Computed values

| formula | space group | case | theory | remark | result |
|---|---|---|---|---|---|
| Hf2MoPd(110) | Fm-3m, No. 225 | t_film = 4.6 Å | HSE06 hybrid DFT | doubtful | mean density of states in a window of roughly ±0.2 eV centred on EF 0.515 states/eV per atom |
| Nb2VSi2 | P4/mbm | (101) surface, 12.4 Å film | r2SCAN+SOC | - | mean density of states in a window of roughly ±0.2 eV centred on EF 0.625 states/eV per atom |
| Ti5GeSb2(101) | I4/mcm, No. 140 | t_film = 9.2 Å | DFT (PBEsol) | - | mean density of states in a window of roughly ±0.2 eV centred on EF 1.190 states/eV per atom |
| CaZn(101) | Pm-3m, No. 221 | t_film = 10.2 Å | DFT-LDA | - | mean density of states in a window of roughly ±0.2 eV centred on EF 0.852 states/eV per atom |
| YPtAg2(100) | I4/mmm, No. 139 | t_film = 6.0 Å | r2SCAN+SOC | - | mean density of states in a window of roughly ±0.2 eV centred on EF 0.545 states/eV per atom |
| Ca2Au2Zn | P4/mbm, No. 127 | - | HSE06 hybrid DFT | - | mean density of states in a window of roughly ±0.2 eV centred on EF 0.397 states/eV per atom |
| Mg2RhAu | Fm-3m | (110) surface, 8.9 Å film | HSE06 hybrid DFT | - | mean density of states in a window of roughly ±0.2 eV centred on EF 0.323 states/eV per atom |
| YZn2Ga2(100) | I4/mmm, No. 139 | t_film = 8.1 Å | HSE06 hybrid DFT | - | mean density of states in a window of roughly ±0.2 eV centred on EF 0.309 states/eV per atom |
| PtNiAl2 | - | slab cut parallel to the (110) plane, about 8 Å thick, with titanium in place of the outermost aluminum | HSEsol | doubtful | mean density of states in a window of roughly ±0.2 eV centred on EF 0.378 states/eV per atom |
| Ru2Ir2CuAl3(10-10) | R-3m, No. 166 | t_film = 4.9 Å | DFT-LDA | - | mean density of states in a window of roughly ±0.2 eV centred on EF 1.293 states/eV per atom |
| YNi2Zn4(001) | P4_2/mnm, No. 136 | t_film = 10.1 Å | r2SCAN meta-GGA | - | mean density of states in a window of roughly ±0.2 eV centred on EF 0.551 states/eV per atom |
| FePd3Cu(010) | Cmcm, No. 63 | t_film = 8.9 Å | r2SCAN+rVV10 | - | mean density of states in a window of roughly ±0.2 eV centred on EF 0.393 states/eV per atom; spin polarisation near the Fermi level -33.73 %; largest local spin magnetic moment μ_spin 3.562 Bohr magnetons |
| ZrCoPt2 | - | (100) film, about 8 Å thick ({110} on the underlying tetragonal axes), with Fe for the outermost Co | DFT (PBEsol) | - | mean density of states in a window of roughly ±0.2 eV centred on EF 0.933 states/eV per atom; spin polarisation near the Fermi level -43.11 %; largest local spin magnetic moment μ_spin 3.153 Bohr magnetons |
| HfZr2NbN4 | R3m, No. 160 | - | HSE06 hybrid DFT | - | mean density of states in a window of roughly ±0.2 eV centred on EF 0.281 states/eV per atom |
| TiIrPdCu | F-43m | (110) surface, 6.4 Å film | r2SCAN meta-GGA | - | mean density of states in a window of roughly ±0.2 eV centred on EF 0.491 states/eV per atom |
| LaRhSi(001) | P2_13, No. 198 | t_film = 6.3 Å | r2SCAN+D3(BJ)+SOC | - | mean density of states in a window of roughly ±0.2 eV centred on EF 0.598 states/eV per atom |
| V2WFe | Fm-3m | - | r2SCAN meta-GGA | - | mean density of states in a window of roughly ±0.2 eV centred on EF 0.392 states/eV per atom; mean carrier speed at the Fermi energy 2.880 10⁵ m/s |
| YbAl3 | - | slab cut parallel to the (311) plane, about 8 Å thick, with gallium in place of the outermost aluminum | r2SCAN meta-GGA | - | mean density of states in a window of roughly ±0.2 eV centred on EF 0.772 states/eV per atom |
| W6Ag(10-11) | R-3, No. 148 | t_film = 7.8 Å | r2SCAN+rVV10 | - | mean density of states in a window of roughly ±0.2 eV centred on EF 0.821 states/eV per atom |
| IrNi5(010) | Amm2, No. 38 | t_film = 5.1 Å | r2SCAN meta-GGA | - | mean density of states in a window of roughly ±0.2 eV centred on EF 0.956 states/eV per atom; spin polarisation near the Fermi level -67.50 %; largest local spin magnetic moment μ_spin 1.152 Bohr magnetons |
| CrZrTaC3 | Imm2 | - | r2SCAN+rVV10 | - | mean density of states in a window of roughly ±0.2 eV centred on EF 0.268 states/eV per atom; spin polarisation near the Fermi level 40.38 %; largest local spin magnetic moment μ_spin 2.375 Bohr magnetons |
| Ti4CuSi4(010) | C2/m, No. 12 | t_film = 3.6 Å | r2SCAN meta-GGA | - | mean density of states in a window of roughly ±0.2 eV centred on EF 1.053 states/eV per atom |
| VCl3 | P-31m, No. 162 | freestanding sheet, 1 ML | DFT (PBEsol) | - | mean density of states in a window of roughly ±0.2 eV centred on EF 1.086 states/eV per atom; spin polarisation near the Fermi level 100 %; largest local spin magnetic moment μ_spin 1.827 Bohr magnetons |
| BaFe2Se4 | I4/m | - | WC | not the ground state; doubtful | mean density of states in a window of roughly ±0.2 eV centred on EF 0.845 states/eV per atom |
| Sr2Pd2Ga | Immm | (100) surface, 6.5 Å film | r2SCAN meta-GGA | - | mean density of states in a window of roughly ±0.2 eV centred on EF 0.620 states/eV per atom |
| Zr2ZnSi | Amm2, No. 38 | - | HSE06 hybrid DFT | - | mean density of states in a window of roughly ±0.2 eV centred on EF 0.455 states/eV per atom; mean carrier speed at the Fermi energy 5.117 10⁵ m/s |
| YAuSi | P-62m | (10-10) surface, 12.0 Å film | DFT-LDA | - | mean density of states in a window of roughly ±0.2 eV centred on EF 0.339 states/eV per atom |
| Cu3Au-type VIr3(311) | - | t_film = 5.7 Å | DFT-LDA | - | mean density of states in a window of roughly ±0.2 eV centred on EF 1.201 states/eV per atom |
| Sr2Pt2In(100) | C2/c, No. 15 | t_film = 5.0 Å | DFT (PBEsol) | doubtful | mean density of states in a window of roughly ±0.2 eV centred on EF 0.589 states/eV per atom |
| CaFeC(100) | P4/nmm, No. 129 | t_film = 12.0 Å | r2SCAN meta-GGA | - | mean density of states in a window of roughly ±0.2 eV centred on EF 0.516 states/eV per atom |
| ordered LaP0.2Sb0.8(110) | I4/mmm, No. 139 | t_film = 12.7 Å | vdW-DF2 | - | mean density of states in a window of roughly ±0.2 eV centred on EF 0.080 states/eV per atom |
| V5CoPt4 | P4/mmm | - | HSE06 hybrid DFT | - | mean density of states in a window of roughly ±0.2 eV centred on EF 0.569 states/eV per atom |